Calculated properties

## BaYNO (Pca21, no. 29), (100) facet, 7.1 Å film
mBEEF results
electron affinity χ: 1.53 eV

## Sr2PAt (R-3m), S substituting for P, 1 in 7
HSE06 results
theoretical largest gap near E_F: 2.338 eV
theoretical energy of the lowest unoccupied state relative to the highest occupied state: 0.000 eV

## Be2Sn2P3As (C2), In substituting for Sn, 1 in 8
PBEsol+D3(BJ) results
remark: doubtful: it includes the strain energy of another functional's geometry
ΔE_sub: 0.48 eV

## SmSeO3Cl (Pnma, no. 62), Y_Sm defect, 1 in 4
HLE17 results
total magnetic moment per cell: 15 Bohr magnetons
largest atomic spin magnetic moment: 5.096 Bohr magnetons